Nb3MnS6 (P6322), Cr substituting for Mn, 1 in 4 by DFT (PBEsol) → substitution energy -0.36 eV
CaLaPd4Ge2 (P-6m2), Al substituting for Ge, 1 in 8 by hybrid DFT (HSE06) → substitution energy -0.35 eV